Calculated properties

Within transition-state theory on rev-vdW-DF2//r2SCAN+rVV10, the reaction Me* → CH2* + H* (ligand's decomposition on a metal; following CH4 → Me* + H) on clean tantalum (110) surface (slab model with a 1.23 nm² lateral cell) is found to have a log k (base 10, s⁻¹), 100 °C of 8.8, a log k (base 10, s⁻¹), 200 °C of 9.6, a log k (base 10, s⁻¹), 300 °C of 10.1 and a log k (base 10, s⁻¹), 400 °C of 10.5. The etch step *RuBr + *Br → RuBr2(g) (the Ru is an adatom, and takes Br from the terrace) on RuAl(110) with 1.0 Br per nm² on its terrace (periodic surface cell, 1.00 nm² in area) was studied in transition-state theory on rev-vdW-DF2//r2SCAN+rVV10 (remark: not checked against measurements; a higher saddle may lie on the way; its electronic state is in doubt; r2SCAN+rVV10's magnetism here may be an artefact; the products lie above the transition state), where its base-10 logarithm of the rate constant over the barrier, in s⁻¹, at 25 °C equals 2.0, its base-10 logarithm of the rate constant over the barrier, in s⁻¹, at 250 °C equals 6.4 and its base-10 logarithm of the rate constant over the barrier, in s⁻¹, at 600 °C equals 8.7. The etch step (*NH)(*O)SiF2 + H2O(g) → (*NH)SiF2(OH) + *OH (H2O breaking the Si-O back bond; once the site has reacted with 1 HF) on amorphous Si2N2O with surface concentrations [NH2] = 1.7 nm⁻², [OH] = 3.4 nm⁻² and [NH] = 3.4 nm⁻² (at the Si that loses its 1.62 Å bond, starting from F at 1.58 and 1.60 Å, O at 1.62 Å and N at 1.68 Å, 1.18 nm² surface cell) was studied in transition-state theory on HSE06-D3(BJ)//r2SCAN+rVV10 (remark: r2SCAN+rVV10 missed its lab check on barriers; a higher saddle may lie on the way; its edge-sharing tetrahedra may be unusually reactive; one patch of a glass that a learned potential made; one site of one small amorphous model; the surface is metastable, as it has a lower form), where its log10 k (k in s⁻¹, reaction from the adsorbed state, 25 °C) equals -17.9, its log10 k (k in s⁻¹, reaction from the adsorbed state, 250 °C) equals -5.0 and its log10 k (k in s⁻¹, reaction from the adsorbed state, 600 °C) equals 1.8. Within transition-state theory on HSE06-D3(BJ)//r2SCAN+rVV10, the reaction SnH3* → SnH2* + H* (decomposition of an adsorbed fragment; the group's H moves to a surface Si atom that is three or more bonds from its site, and its Sn atom bonds to a surface Si atom that is two bonds from its site) at the two atoms of one dimer (Si-SnH3 and Si-H) on otherwise clean Si0.5Ge0.5(001)-2×1, strained to the lattice of Si (−2.0%) (2.36 nm² cell) (remark: r2SCAN+rVV10 missed its lab check on barriers; a state with two lone dangling bonds may have a lower, spin-polarized form; one random arrangement of the alloy) is found to have a log k (base 10, s⁻¹), 400 °C of 10.0, a log k (base 10, s⁻¹), 600 °C of 10.6, a log k (base 10, s⁻¹), 800 °C of 10.9 and a log k (base 10, s⁻¹), 1000 °C of 11.2. Within transition-state theory on rev-vdW-DF2//r2SCAN+rVV10, the reaction O-BiCl2* + Sb(SiMe3)3 → O-BiCl(Sb(SiMe3)2)* + SiMe3Cl (ligand swap with a co-reactant; following O-H* + BiCl3 → O-BiCl2* + HCl; the grafted Bi is bonded to one O of the surface) on hydroxylated (101) surface of α-cristobalite SiO2, 4.9 OH nm⁻², all single silanols (slab model with a 1.63 nm² lateral cell) (remark: not checked against measurements) is found to have a log10 of the surface reaction rate constant in s⁻¹, starting from the adsorbed state, at 100 °C of 0.4, a log10 of the surface reaction rate constant in s⁻¹, starting from the adsorbed state, at 200 °C of 2.8, a log10 of the surface reaction rate constant in s⁻¹, starting from the adsorbed state, at 300 °C of 4.5 and a log10 of the surface reaction rate constant in s⁻¹, starting from the adsorbed state, at 400 °C of 5.6. Within transition-state theory on HSE06-D3(BJ)//r2SCAN+rVV10, the ligand transfer F* + AlH(CH3)2 → H* + AlF(CH3)2, which hands H to a top Zr atom (originally bonded to 6 F) on β-ZrF4(-111) (1.80 nm² cell) (remark: r2SCAN+rVV10 missed its lab check on barriers; a higher saddle may lie on the way; a lower path may exist; the products lie above the transition state) is found to have a log10 of the surface reaction rate constant in s⁻¹ at 150 °C, from the adsorbed state of 7.1, a log10 of the surface reaction rate constant in s⁻¹ at 250 °C, from the adsorbed state of 8.3 and a log10 of the surface reaction rate constant in s⁻¹ at 350 °C, from the adsorbed state of 9.1. The reaction PHC(CH3)3* → PH* + H* + CH2C(CH3)2(g) (β-hydride elimination; the group's β H atom goes to a surface P atom that is bonded to its site) at two bonded surface atoms (Ga-PHC(CH3)3 and P-H) on otherwise uncovered (110) surface of GaP (slab model with a 1.25 nm² lateral cell) was studied in transition-state theory on r2SCAN+rVV10 (remark: not checked against measurements), where its log k (base 10, s⁻¹), 400 °C equals -4.8, its log k (base 10, s⁻¹), 550 °C equals -1.5 and its log k (base 10, s⁻¹), 700 °C equals 0.8. Within transition-state theory on HSE06-D3(BJ)//r2SCAN+rVV10, the ligand transfer F* + SiCl2(CH3)2 → Cl* + SiFCl(CH3)2, which hands Cl to the added Ga atom (originally bonded to 6 F) on GaF3(01-12) with a single extra GaF3 formula unit (periodic surface cell, 2.01 nm² in area) (remark: r2SCAN+rVV10 missed its lab check on barriers; a bond has opened before the start, over an unknown barrier; a higher saddle may lie on the way; the barrier may be largely the molecule's release from another site) is found to have a log10 of the surface reaction rate constant in s⁻¹ at 150 °C, from the adsorbed state of -1.3, a log10 of the surface reaction rate constant in s⁻¹ at 250 °C, from the adsorbed state of 1.4 and a log10 of the surface reaction rate constant in s⁻¹ at 350 °C, from the adsorbed state of 3.2. Within transition-state theory on HSE06-D3(BJ)//r2SCAN+rVV10, the reaction O-H* + Zr(MeCp)2Me(OMe) → O-Zr(MeCp)2(OMe)* + CH4 (first ligand exchange) on hydroxylated monoclinic ZrO2(-111), with 4.5 bridging OH per nm² (1.33 nm² cell) (remark: r2SCAN+rVV10 missed its lab check on barriers) is found to have a base-10 logarithm of the forward reaction rate constant (s⁻¹) from the adsorbed complex at 100 °C of 5.4, a base-10 logarithm of the forward reaction rate constant (s⁻¹) from the adsorbed complex at 200 °C of 7.0, a base-10 logarithm of the forward reaction rate constant (s⁻¹) from the adsorbed complex at 300 °C of 8.1 and a base-10 logarithm of the forward reaction rate constant (s⁻¹) from the adsorbed complex at 400 °C of 8.9. Within transition-state theory on r2SCAN+rVV10, the etch step (*N)3Si(NH2) + HF(g) + HF(g) → (*N)3SiF + HF(g) + NH3(g) (HF replacing NH2, with a second HF as the proton's relay) on non-crystalline Si3N4 with surface concentrations [NH2] = 4.3 nm⁻² and [NH] = 4.3 nm⁻² (scission of the 1.72 Å bond at the Si with starting Si-N bonds of 1.72, 1.75, 1.77 and 1.77 Å, in-plane cell area 1.16 nm²) (remark: this method missed its lab check on barriers; a higher saddle may lie on the way; a proton is already shared or passed in the adsorbed state; its edge-sharing tetrahedra may be unusually reactive; one patch of a glass that a learned potential made; one site of one small amorphous model; the saddle covers only a later part of the step; the surface is metastable, as it has a lower form) is found to have a log10 k (k in s⁻¹, reaction from the adsorbed state, 25 °C) of -6.3, a log10 k (k in s⁻¹, reaction from the adsorbed state, 250 °C) of 2.2 and a log10 k (k in s⁻¹, reaction from the adsorbed state, 600 °C) of 6.8. The reaction N2H4(g) → N2H3* + H* (dissociative adsorption; N2H3 goes to the In atom and H to the N atom) at two bonded surface atoms (bare In and bare N) on clean (10-10) face of InN (slab model with a 1.61 nm² lateral cell) was studied in transition-state theory on r2SCAN+rVV10 (remark: this method missed its lab check on barriers), where its log10 of the surface reaction rate constant in s⁻¹, starting from the adsorbed state, at 400 °C equals 9.0, its log10 of the surface reaction rate constant in s⁻¹, starting from the adsorbed state, at 550 °C equals 9.8 and its log10 of the surface reaction rate constant in s⁻¹, starting from the adsorbed state, at 700 °C equals 10.4. Within transition-state theory on rev-vdW-DF2//r2SCAN+rVV10, the reaction WCl5 → WCl4* + Cl* (dissociative adsorption) on bare α-Al2O3(0001) (simulation box cross-sectional area: 1.37 nm2) (remark: r2SCAN+rVV10 missed its lab check on barriers) is found to have a base-10 logarithm of the forward reaction rate constant (s⁻¹) from the adsorbed complex at 100 °C of 9.3, a base-10 logarithm of the forward reaction rate constant (s⁻¹) from the adsorbed complex at 200 °C of 9.9, a base-10 logarithm of the forward reaction rate constant (s⁻¹) from the adsorbed complex at 300 °C of 10.3 and a base-10 logarithm of the forward reaction rate constant (s⁻¹) from the adsorbed complex at 400 °C of 10.6. Within transition-state theory on rev-vdW-DF2//r2SCAN+rVV10, the reaction Si-H* + SiH2Me2 → Si-SiHMe2* + H2 (ligand exchange on a hydrogen-ended surface) on 2×1-reconstructed Si(100) surface with each dimer atom capped by a single hydrogen atom (simulation box cross-sectional area: 1.18 nm2) (remark: not checked against measurements) is found to have a base-10 logarithm of the forward reaction rate constant (s⁻¹) from the adsorbed complex at 300 °C of -5.2 and a base-10 logarithm of the forward reaction rate constant (s⁻¹) from the adsorbed complex at 400 °C of -2.5. Within transition-state theory on rev-vdW-DF2//r2SCAN+rVV10, the reaction CoCp(CO)2 → Co(C5H5)(CO)* + CO* (dissociative adsorption) on bare TiN(100) (1.16 nm² cell) (remark: r2SCAN+rVV10 missed its lab check on barriers; its electronic state is in doubt) is found to have a log10 of the surface reaction rate constant in s⁻¹, starting from the adsorbed state, at 100 °C of 10.0, a log10 of the surface reaction rate constant in s⁻¹, starting from the adsorbed state, at 200 °C of 10.8, a log10 of the surface reaction rate constant in s⁻¹, starting from the adsorbed state, at 300 °C of 11.2 and a log10 of the surface reaction rate constant in s⁻¹, starting from the adsorbed state, at 400 °C of 11.6. Within transition-state theory on rev-vdW-DF2//r2SCAN+rVV10, the ligand transfer F* + Hhfac → hfac* + HF, which hands hfac to a top Al atom (originally bonded to 5 F) on α-AlF3 (11-20) surface (periodic surface cell, 1.39 nm² in area) (remark: r2SCAN+rVV10 missed its lab check on barriers) is found to have a log10 of the surface reaction rate constant in s⁻¹ at 150 °C, from the adsorbed state of -2.1, a log10 of the surface reaction rate constant in s⁻¹ at 250 °C, from the adsorbed state of 0.9 and a log10 of the surface reaction rate constant in s⁻¹ at 350 °C, from the adsorbed state of 3.0. The reaction N-H* + SiH3(NiPr2) → N-SiH3* + HNiPr2 (first ligand exchange) on (10-10) face of GaN with all outermost Ga singly NH2-terminated and all outermost N singly H-terminated (simulation box cross-sectional area: 0.99 nm2) was studied in transition-state theory on r2SCAN+rVV10 (remark: this method missed its lab check on barriers; a higher saddle may lie on the way), where its base-10 logarithm of the forward reaction rate constant (s⁻¹) from the adsorbed complex at 100 °C equals -0.1, its base-10 logarithm of the forward reaction rate constant (s⁻¹) from the adsorbed complex at 200 °C equals 2.3, its base-10 logarithm of the forward reaction rate constant (s⁻¹) from the adsorbed complex at 300 °C equals 3.9 and its base-10 logarithm of the forward reaction rate constant (s⁻¹) from the adsorbed complex at 400 °C equals 5.0. The reaction O-AlMe2* + H2O → O-AlMe(OH)* + CH4 (co-reactant's ligand exchange; following O-H* + AlMe3 → O-AlMe2* + CH4; the grafted Al is bonded to one O and one OH of the surface) on hydroxylated monoclinic-phase HfO2(-111) at 2.3 terminal plus 2.3 bridging OH per nm² (simulation box cross-sectional area: 1.31 nm2) was studied in transition-state theory on r2SCAN+rVV10 (remark: this method missed its lab check on barriers; a higher saddle may lie on the way; the barrier may be largely the molecule's release from another site), where its base-10 logarithm of the forward reaction rate constant (s⁻¹) from the adsorbed complex at 100 °C equals 1.0, its base-10 logarithm of the forward reaction rate constant (s⁻¹) from the adsorbed complex at 200 °C equals 3.6, its base-10 logarithm of the forward reaction rate constant (s⁻¹) from the adsorbed complex at 300 °C equals 5.3 and its base-10 logarithm of the forward reaction rate constant (s⁻¹) from the adsorbed complex at 400 °C equals 6.5. Within transition-state theory on HSE06-D3(BJ)//r2SCAN+rVV10, the reaction Br* + H* → HBr(g) (recombinative desorption) at neighbouring atoms of two dimers in one row (Ge-Br and Sn-H) on otherwise H-terminated Ge(001)-(2×1) (slab model with a 2.56 nm² lateral cell) (remark: r2SCAN+rVV10 missed its lab check on barriers; the products lie above the transition state; the saddle may be that of another motion) is found to have a log k (base 10, s⁻¹), 300 °C of -1.4, a log k (base 10, s⁻¹), 400 °C of 0.9 and a log k (base 10, s⁻¹), 500 °C of 2.7. The reaction PHC(CH3)3* → PH* + H* + CH2C(CH3)2(g) (β-hydride elimination; the group's β H atom goes to a surface As atom that is bonded to its site) at two bonded surface atoms (Al-PHC(CH3)3 and As-H) on otherwise uncovered (110) surface of AlAs (slab model with a 1.36 nm² lateral cell) was studied in transition-state theory on r2SCAN+rVV10 (remark: not checked against measurements; a lower path may exist), where its log k (base 10, s⁻¹), 400 °C equals -7.9, its log k (base 10, s⁻¹), 550 °C equals -3.9 and its log k (base 10, s⁻¹), 700 °C equals -1.1. Within transition-state theory on RPBE//r2SCAN+rVV10, the reaction H* + H* → H2(g) (recombinative desorption) at two bonded surface atoms (In-H and As-H) on otherwise uncovered (110) surface of InAs (slab model with a 1.57 nm² lateral cell) (remark: r2SCAN+rVV10 missed its lab check on barriers) is found to have a log k (base 10, s⁻¹), 400 °C of 4.3, a log k (base 10, s⁻¹), 550 °C of 5.9 and a log k (base 10, s⁻¹), 700 °C of 7.0. Within transition-state theory on r2SCAN+rVV10, the reaction NH3 → NH2* + H* (dissociative adsorption) on clean gold (111) surface (slab model with a 1.16 nm² lateral cell) (remark: this method missed its lab check on barriers) is found to have a log10 of the surface reaction rate constant in s⁻¹, starting from the adsorbed state, at 300 °C of -5.1 and a log10 of the surface reaction rate constant in s⁻¹, starting from the adsorbed state, at 400 °C of -2.5. The reaction Ga (second layer) + Si (top layer) → Ga (top layer) + Si (second layer) (direct exchange between the top two layers; the two bonded atoms swap places directly, with no adatom or vacancy to help) on clean Si(001)-(2×1) under −3.0% biaxial strain (slab model with a 2.22 nm² lateral cell) was studied in transition-state theory on HSE06-D3(BJ)//r2SCAN+rVV10 (remark: not checked against measurements; its electronic state is in doubt; the reference surface relaxed to a lower form), where its log k (base 10, s⁻¹), 400 °C equals 5.7, its log k (base 10, s⁻¹), 600 °C equals 7.5, its log k (base 10, s⁻¹), 800 °C equals 8.6 and its log k (base 10, s⁻¹), 1000 °C equals 9.3. Within transition-state theory on ωB97M-V//r2SCAN+rVV10, the reaction SiCl3* → SiCl2* + Cl* (further dissociation; following Si2Cl6 → SiCl3* + SiCl3*; the grafted Si is bonded to one O of the surface; SiCl3 = trichlorosilyl) on clean wurtzite ZnO(10-10) surface (slab model with a 1.34 nm² lateral cell) (remark: not checked against measurements) is found to have a log k (base 10, s⁻¹), 100 °C of 6.6, a log k (base 10, s⁻¹), 200 °C of 7.8, a log k (base 10, s⁻¹), 300 °C of 8.6 and a log k (base 10, s⁻¹), 400 °C of 9.2.